DFT results

compound & space group & theory & result \\
\hline
pyrite-type MnS2 & - & r²SCAN & net magnetic moment 0.00 μB/atom \\
SiSe & No. 62 & rev-vdW-DF2 & formation energy -0.14 eV/atom \\